Calculated properties

compound & system & method & remark & segregation energy at the most stable site, relative to a substitutional site in bulk Au (negative = favorable segregation) [eV] \\
\hline
Sn at the Σ9 (221)[1-10] symmetric tilt grain boundary in fcc Au & one solute atom per 0.77 nm² & RPBE & the same calculation in r2SCAN missed its lab check & -0.25 \\